| Compound | Symmetry | Case | Functional | Remark | Result |
|---|---|---|---|---|---|
| interfacial Fe in the Mo(110)/SiO₂(0001) coincidence interface (crystalline SiO₂, α-quartz structure, O-terminated) | - | one solute atom per 1.19 nm², with SiO₂ strained -0.9% and -4.3% to fit a 17:6 surface-cell match at 4.7° rotation | RPBE | the same calculation in r2SCAN missed its lab check; an idealized interface, with no sites tried inside the SiO2; the partner has distorted; the conductor would break within itself first; the fracture surfaces are metastable; the bare oxygen-rich face may have a lower form | Rice-Wang change in the work of separation per solute atom (negative if embrittling) (solute on the Mo fracture surface) 0.06 eV |
| (101̄4) MgCl₂ | - | reaction Mg(tfac)* + Cl* → Mg vacancy + MgCl(tfac)(g) (tfac = trifluoroacetylacetonate) at a top Mg atom (originally bonded to 5 Cl), 1.56 nm² surface cell | r²SCAN+rVV10 | not checked against measurements | desorption energy of the etch product 2.83 eV |
| the reaction MoCp2Cl2* → MoCpCl2* + (Cp)* on Mo(110) precovered with 9.1 NH per nm² | - | 1.75 nm² cell | RPBE//rev-vdW-DF2 | the layer rearranges into a higher form than its reference, and a lower one may exist; an adsorbed state may be short-lived; the layer has a lower arrangement that the search missed; only an estimate, as no saddle converged; the reactant is unbound in this method, so this means little | activation barrier from the adsorbed reactant 1.20 eV |
| 4H-SiC | P6₃mc | Ag dopant on a Si site (AgSi), 4H polytype, charge +1, spin 1, on the hexagonal site of Si, about C1 symmetry, nucleus: C with 4 Si at 1.88 to 1.89 Å, 2.9 Å from the atom with the most spin, mean of 2 alike | DD-PBE0 on HSE06 geometries | - | isotropic ¹³C hyperfine coupling a 6.24 MHz; axial ¹³C hyperfine coupling b (A∥ = a + 2b) 2.16 MHz; net spin on the atom (in its Voronoi cell) 0.039 electrons |
| V2AlC | P63/mmc | K migration by the vacancy mechanism, on Al's site, paired with a vacancy of Al | optB86b-vdW on r²SCAN geometries | the same calculation in r2SCAN missed its lab check; diffusion in real samples may be far faster | activation energy of diffusion with equilibrium vacancies (against bulk Al) 3.14 eV |
| short-circuited Ir(111)/Hf₀.₅Zr₀.₅O₂(111)/Ir(111) capacitor with the film in the ferroelectric Pca2_1 phase | - | 6 cation planes thick, ordered alloy, fcc Ir strained to fit the film, abrupt single-domain model, polarization counted from cubic fluorite, polarized from bottom to top, with one O vacancy just under cation plane 6 from the bottom (by its place in the cubic fluorite), on a site that is fourfold in the bulk, one per 45 Å², neutral cell, planes counted from the interface that the polarization points away from | r²SCAN+rVV10 | not checked against measurements | defect-induced band shift relative to the Fermi level in cation plane 1 -0.11 eV; defect-induced band shift relative to the Fermi level in cation plane 2 -0.26 eV; defect-induced band shift relative to the Fermi level in cation plane 3 -0.44 eV; defect-induced band shift relative to the Fermi level in cation plane 4 -0.61 eV; defect-induced band shift relative to the Fermi level in cation plane 5 -0.68 eV; defect-induced band shift relative to the Fermi level in cation plane 6 -0.26 eV |
| reaction 3 MoO2Br2(g) + (CH3)3CNH2(g) → MoN(s) + 2 MoOBr3(g) + 4 CO(g) + 11/2 H2(g) | - | - | RPBE//rev-vdW-DF2 | this method missed its lab check, putting depositions too far uphill | electronic reaction energy 8.71 eV; reaction free energy with each gas at 1 bar (200 °C) 2.40 eV; reaction free energy with each gas at 1 bar (300 °C) 1.36 eV; reaction free energy with each gas at 1 bar (400 °C) 0.32 eV |
| a-Al₂O₃ with 7.2 OH/nm² | - | etch step *Al + *OH + HI(g) → *Al-I + H2O(g) (HI turning OH into H2O), 1.11 nm² surface cell | rev-vdW-DF2//r²SCAN+rVV10 | not checked against measurements; one patch of a glass that a learned potential made; other bonds change too; the surface is metastable, as it has a lower form | reaction energy (from the separated reactants to the separated products) 0.01 eV; reaction energy (from the separated reactants to the adsorbed products, before desorption) -0.55 eV |
| bare RuAl(110) surface | - | surface Al atom (bonded to 6 Ru and 2 Al, and to Ru of the adsorbate; 0.1 Å below the adsorbate-free surface's top heavy atom; one of 2 alike) beside intact adsorbed RuCp2, 1.00 nm⁻² coverage | r²SCAN ΔSCF on r²SCAN+rVV10 geometries | its lab check passed, but had no case like this; partly dissociated, with a bond stretched by over 18%; at best metastable, as a reacted form is lower | core-level Al 2p3/2 binding-energy shift (relative to the substrate's own line) 0.09 eV; initial-state part of the Al 2p3/2 shift (relative to the substrate's own line) 0.23 eV; final-state (screening) part of the Al 2p3/2 shift (relative to the substrate's own line) -0.14 eV |
| hydroxylated (1̄11) surface of monoclinic HfO₂ with 2.3 terminal and 2.3 bridging OH groups per nm² | - | O atom (in H3OSi; bonded to H and Si, and to Hf of the surface) of the adsorbed product of the step O-SiH2(NEt2)* + H2O → O-SiH2(OH)* + HNEt2 (earlier: SiH2(NEt2)2 binds at O-H and loses NEt2 as HNEt2), 0.76 nm⁻² coverage | r²SCAN+rVV10 | the product may have lower forms | bond length O-H 0.96 Å; bond length O-Si 1.75 Å; bond length O-Hf (to the surface) 2.23 Å; height above the adsorbate-free surface's top heavy atom 0.3 Å |
| amorphous indium gallium zinc oxide with an atomic ratio of In:Ga:Zn = 1:3:2 | - | O atom (neighbours Ga at 1.85 Å (which has 4 O), Zn at 1.88 Å (4 O), Ga at 1.92 Å (4 O)), quenched sample no. 8, free of defects, convolved with a 1 eV broadening function, energies calibrated on the observed peak of ZnO | r²SCAN with a full core hole | such values missed their lab check; a learned potential made the glass | onset of the O K-edge absorption (where the cross-section reaches 0.25 Mb) 532.95 eV; centroid of the O K-edge absorption (over 528 to 548 eV) 538.70 eV; peak energy of the O K-edge absorption (1st of 3 peaks) 535.0 eV; peak energy of the O K-edge absorption (2nd of 3 peaks) 538.0 eV; peak energy of the O K-edge absorption (3rd of 3 peaks) 545.0 eV |
| beta-Ga₂O₃ | C2/m | Mg-C pair (MgGa–CO), charge 0, spin 1/2, on the O site with 3 Ga at a mean 1.91 Å and the Ga site with 6 O at a mean 2.00 Å, about C1 symmetry, nucleus: Mg with 5 O at 1.98 to 2.10 Å, part of the defect, 2.74 Å from the atom with the most spin | DFT-HSE06 | - | quadrupole coupling eQVzz/h of ²⁵Mg 13.4 MHz; field-gradient asymmetry η 0.31; net spin on the atom (in its Voronoi cell) 0.031 electrons; net s spin on the atom (in its PAW sphere) 0.002 electrons; net p spin on the atom (in its PAW sphere) 0.003 electrons; net d spin on the atom (in its PAW sphere) 0.001 electrons |
| W | Im3̄m | randomly distributed substitutional As on W sites, concentration of 3.0 per 100 host sites | DFT-PBEsol | - | density 19.3 g/cm³; volume change from the perfect crystal with as many sites (uncertain by 0.5 points or more) -0.2 % |
| Si(001)-2×1 with all other surface sites capped by H | - | band of the symmetric B-H stretch of BH2 bonded to two Si (one mode per cell) at the reacting site after the step BH3(g) → BH2* + H* (at neighbouring atoms of two dimers in one row (bare Si and bare Si)), cell area 2.4 nm² | r²SCAN+rVV10 | the product may have lower forms | harmonic wavenumber 2542 cm-1; anharmonic wavenumber (Morse estimate) 2441 cm-1; harmonic wavenumber with D in place of H 1841 cm-1 |
| amorphous In-Ga-Zn oxide (In:Ga:Zn = 3:2:1) | - | O atom (neighbours Ga at 1.80 Å (which has 4 O), In at 2.15 Å (6 O), In at 2.22 Å (6 O); 2.6 Å from the defect) at an O vacancy (charge 0; the missing O was bonded to 1 In, 2 Ga and 1 Zn; nearest metals Ga at 1.8 Å, In at 1.8 Å, Zn at 2.5 Å, Ga at 2.5 Å and Ga at 3.5 Å) | r²SCAN ΔSCF | not checked against measurements; a learned potential made the glass | core-level O 1s binding-energy shift (relative to its element's mean in the defect-free film) 0.38 eV |
| bare cubic TaN(100), distorted | - | reaction Hf(NMe2)3* → Hf(NMe2)2* + NMe2* (further dissociation; following Hf(NMe2)4 → Hf(NMe2)3* + NMe2*; the grafted Hf is bonded to one N of the surface), 1.54 nm² surface cell | RPBE//r²SCAN+rVV10 | not checked against measurements; its electronic state is in doubt; the ideal slab's distortion is peculiar to this cell | activation barrier 1.12 eV; reverse barrier 0.34 eV |
| transition state of the gas-phase ligand exchange Mo(N(CH3)2)4 + Si2H6 → MoH(N(CH3)2)3 + CH3N(CH3)SiH2SiH3 | - | triplet channel, reaction step 2 of 2 | ωB97X-V | - | Si-N distance (bond that the reaction forms) 1.98 Å; Si-N Mayer bond order (bond that the reaction forms) 0.61 |
| F-43m AlSb containing 5.4×10²⁰ cm⁻³ of Mg_Al defects (3.12% of Al sites) | - | neutral dopants in a periodic supercell, lattice constants fixed at the undoped r2SCAN+rVV10 values, without SOC | LAK on r²SCAN geometries | the same calculation in HSE06 missed its lab check | optical effective mass (undoped host with as many holes in rigid bands) 0.421 m_e; unscreened plasma energy (undoped host with as many holes in rigid bands) 1.32 eV |
| alpha-quartz SiO2 | P3221 | F on O's site next to a vacancy of O, net spin 1 μB at charge 0 and 0 μB at charge -1, in a metastable form at charge -1 | DFT-r2SCAN | such values missed their lab check | emission width at 0 K (hole capture at charge -1) 0.66 eV |
| amorphous indium zinc oxide with an atomic In:Zn ratio of 5:1 | - | Zn atom (bonded to 4 O; 3.11 Å from the defect) at interstitial H (charge -1; as H on metal; nearest metals In at 1.9 Å, In at 2.0 Å, In at 2.9 Å, Zn at 3.1 Å and Zn at 3.4 Å) | HSE06 on r²SCAN geometries | such values missed their lab check; a learned potential made the glass; usually not the lowest form at this charge; the sign means little, as η is near 1 | quadrupole coupling C_Q of ⁶⁷Zn -22.7 MHz |
| N_O centre near the interface of Al₂O₃-capped Al₀.₂₅Ga₀.₇₅N(0001) | - | 1.7 Å deep in a-Al₂O₃ on N-face Al₀.₂₅Ga₀.₇₅N (0001̄), interface 2, 3 Al neighbours | DFT-HSE06 | one site in one model; shallow levels aren't counted; includes a wider rearrangement of the stack; the defect moves or rebonds away from this site | stable charge with the Fermi level at the VBM of Al0.25Ga0.75N 2 e; stable charge with the Fermi level at the CBM of Al0.25Ga0.75N -1 e |
| fluorine incorporated in place of oxygen in the amorphous In₂O₃ network | - | O site, d(O–In) = 2.10, 2.18, 2.21, 2.22 Å in the pristine structure | HISS | a learned potential made the glass; not checked against measurements; one site in one model; one of its charges may have a lower form; includes a lasting rearrangement of the glass | transition level below conduction band (+1/-1) -1.01 eV |
| Ga1 In1 O4 Zn1 | - | PKA on the O sublattice, layered Ga/Zn-ordered phase, b < a < c, coordinated to 1 Ga + 3 In, 182 atoms, T = 0 K, direction about 3° from [100] at 62° to the closest bond, passing 0.9 Å from the In atom 3.9 Å along the path, one run at 14.3 eV recoil | r²SCAN molecular dynamics | may be off, as a trajectory didn't conserve energy well; may depend on the k-points and the cell's size | potential energy over the perfect crystal's (at 2.57 fs) 0.43 eV; potential energy over the perfect crystal's (at 4.28 fs) 1.04 eV; potential energy over the perfect crystal's (at 6.02 fs) 1.81 eV; potential energy over the perfect crystal's (at 8.69 fs) 3.09 eV; potential energy over the perfect crystal's (at 12.46 fs) 4.97 eV; potential energy over the perfect crystal's (at 18.9 fs) 7.78 eV |
| intergranular tantalum diffusion along the Σ3(112)[11̄0] symmetrical tilt boundary in fcc rhodium | - | - | DFT-PBEsol | the same calculation in r2SCAN missed its lab check | energy of the substitutional Ta above the most stable state of Ta there 0.00 eV; energy of the pair of substitutional Ta and a vacancy on Rh sites above the most stable state of Ta there 1.57 eV; energy of the Ta interstitial or interstitialcy above the most stable state of Ta there 3.01 eV |